First-principles data

- Zr-Nb-Al compound Zr2NbAl9 in #12: DFT (r2SCAN) average nearest-neighbor distance at the 12-coordinate Zr site 2.894 Å
- Zr4Si3Ge in P2/m: DFT (PBE) average nearest-neighbor distance at the 12-coordinate Zr site 3.022 Å
- ordered Hf0.5Zr0.5 in #8: DFT (PBEsol) average nearest-neighbor distance at the 12-coordinate Zr site 3.151 Å